First-principles data

rutile germanium(IV) oxide, As-Si pair (AsGe–SiGe), charge 0, spin 1/2, about C2v symmetry, nucleus: O with 2 Ge at 1.87 to 1.90 Å and 1 As at 1.95 Å, 1.95 Å from the atom with the most spin, mean of 2 alike | DD-PBE0 on HSE06 geometries (remark: this charge is never the stable one) | ¹⁷O Fermi contact term: -105 MHz | A_dip(¹⁷O) (A∥ = A_iso + 2A_dip): -16.1 MHz | oxygen-17 quadrupole coupling constant (QCC): 8.34 MHz | spin-up minus spin-down electron count in the atom's Voronoi cell: 0.098 electrons
bixbyite In2O3 (Ia-3), Hf on In's site next to interstitial O, charge 0, spin 1/2, on the In site with 6 O at a mean 2.19 Å, about C1 symmetry, nucleus: O with 1 Hf at 2.01 Å, 1 O at 2.09 Å and 1 In at 2.10 Å, part of the defect and with the most spin | DFT-HSE06 (remark: this charge is never the stable one) | ¹⁷O Fermi contact term: -47.9 MHz | A_dip(¹⁷O) (A∥ = A_iso + 2A_dip): -92.5 MHz | oxygen-17 quadrupole coupling constant (QCC): -9.57 MHz | electric field gradient asymmetry parameter: 0.49 | spin-up minus spin-down electron count in the atom's Voronoi cell: 0.575 electrons | s-projected spin magnetization within the atom's PAW sphere: 0.010 electrons
alpha-aluminum(III) oxide, Cr-on-Al substitution (CrAl), charge +2, spin 1/2, about C1 symmetry, nucleus: O with 1 Cr at 1.78 Å and 3 Al at 1.92 to 2.16 Å, 1.78 Å from the atom with the most spin | r2SCAN on HSE06 geometries (remark: in a test radical the isotropic part was over 25% off the all-electron value) | ¹⁷O Fermi contact term: 1.86 MHz | A_dip(¹⁷O) (A∥ = A_iso + 2A_dip): -12.0 MHz
monoclinic zirconium(IV) oxide, Nb-Si pair (NbZr–SiZr), charge -1, spin 1, about C1 symmetry, nucleus: O with 3 Zr at 2.13 to 2.25 Å and 1 Nb at 2.21 Å, 2.21 Å from the atom with the most spin | DD-PBE0 on HSE06 geometries | ¹⁷O Fermi contact term: 1.69 MHz | A_dip(¹⁷O) (A∥ = A_iso + 2A_dip): 1.47 MHz | oxygen-17 quadrupole coupling constant (QCC): -0.97 MHz | spin-up minus spin-down electron count in the atom's Voronoi cell: 0.056 electrons
alpha-quartz silicon(IV) oxide, Ag-on-Si substitution (AgSi), charge +1, spin 1, about C1 symmetry, nucleus: O with 2 Si at 1.60 to 1.62 Å, 5.35 Å from the atom with the most spin | DD-PBE0 on HSE06 geometries (remark: a lower, rearranged state exists; may be spin-contaminated) | ¹⁷O Fermi contact term: -1.50 MHz | A_dip(¹⁷O) (A∥ = A_iso + 2A_dip): -3.89 MHz | oxygen-17 quadrupole coupling constant (QCC): -5.39 MHz | spin-up minus spin-down electron count in the atom's Voronoi cell: 0.038 electrons
monoclinic HfO2 (P21/c), La on Hf's site next to Zr on Hf's site, charge +1, spin 1, about C1 symmetry, nucleus: O with 1 O at 2.10 Å and 4 Hf at 2.20 to 2.45 Å, 4.9 Å from the atom with the most spin | DD-PBE0 on HSE06 geometries | ¹⁷O Fermi contact term: -35.8 MHz | A_dip(¹⁷O) (A∥ = A_iso + 2A_dip): -35.9 MHz | oxygen-17 quadrupole coupling constant (QCC): -7.00 MHz | spin-up minus spin-down electron count in the atom's Voronoi cell: 0.441 electrons
magnesium monoxide, Rh-on-Mg substitution (RhMg), charge 0, spin 1/2, about D4h symmetry, nucleus: O with 5 Mg at 1.98 to 2.09 Å and 1 Rh at 2.28 Å, 2.28 Å from the atom with the most spin, mean of 2 alike | PBEsol on HSE06 geometries | ¹⁷O Fermi contact term: -80.0 MHz | A_dip(¹⁷O) (A∥ = A_iso + 2A_dip): -16.5 MHz | oxygen-17 quadrupole coupling constant (QCC): -1.42 MHz | spin-up minus spin-down electron count in the atom's Voronoi cell: 0.106 electrons
HfSiO4 (I41/amd), Ni on Hf's site, charge -2, spin 1, about C2v symmetry, nucleus: O with 1 Si at 1.61 Å, 1 Hf at 2.16 Å and 1 Ni at 2.20 Å, 2.2 Å from the atom with the most spin, mean of 2 alike | r2SCAN on HSE06 geometries (remark: in a test radical the isotropic part was over 25% off the all-electron value) | ¹⁷O Fermi contact term: -15.6 MHz | A_dip(¹⁷O) (A∥ = A_iso + 2A_dip): -2.47 MHz